DFT results

amorphous InGaZnO4 of low density (5.53 g/cm³), O atom (bonded to 3 In and 1 Zn at 1.96 to 2.30 Å), defect-free, quenched sample 2 by r2SCAN with semicore states (remark: such values missed their lab check; a learned potential made the glass) => nuclear quadrupole coupling constant C_Q of ¹⁷O -1.69 MHz
amorphous In-Ga oxide (In:Ga = 1:1), O atom (bonded to 1 In and 2 Ga at 1.81 to 2.16 Å) (the higher in coupling of 2 such), defect-free, quenched sample 4 by HSE06 on r2SCAN geometries (remark: such values missed their lab check; a learned potential made the glass) => nuclear quadrupole coupling constant C_Q of ¹⁷O 5.57 MHz
amorphous mixed oxide of indium, gallium and zinc in the atomic proportions 1:1:2, O atom (bonded to 3 In and 1 Zn at 2.07 to 2.24 Å), defect-free, melt-quenched sample 5 by r2SCAN with semicore states (remark: such values missed their lab check; a learned potential made the glass) => nuclear quadrupole coupling constant C_Q of ¹⁷O -2.58 MHz
amorphous mixed oxide of indium, gallium and zinc in the atomic proportions 4:2:3, O atom (bonded to 2 In and 1 Zn; 3.51 Å from the defect) at an O vacancy (charge 0; the missing O was bonded to 3 In and 1 Zn; nearest metals Zn at 1.8 Å, In at 2.1 Å, In at 2.6 Å, In at 2.7 Å and Ga at 3.1 Å) by HSE06 on r2SCAN geometries (remark: such values missed their lab check; a learned potential made the glass) => nuclear quadrupole coupling constant C_Q of ¹⁷O 2.42 MHz
amorphous mixed oxide of indium, gallium and zinc in the atomic proportions 2:2:1, O atom (bonded to 1 In and 2 Ga at 1.90 to 2.06 Å), defect-free, melt-quenched sample 3 by LAK on r2SCAN geometries (remark: such values missed their lab check; a learned potential made the glass) => nuclear quadrupole coupling constant C_Q of ¹⁷O 5.21 MHz
amorphous mixed oxide of indium, gallium and zinc in the atomic proportions 5:1:6, O atom (bonded to 3 In and 1 Zn; 3.34 Å from the defect) at an O vacancy holding one H (charge +1; as H on metal; the missing O was bonded to 1 In, 1 Ga and 1 Zn; nearest metals Zn at 1.8 Å, Ga at 2.0 Å, In at 2.7 Å, Zn at 3.3 Å and Zn at 3.4 Å) by LAK on r2SCAN geometries (remark: such values missed their lab check; a learned potential made the glass; the sign means little, as η is near 1) => nuclear quadrupole coupling constant C_Q of ¹⁷O 2.03 MHz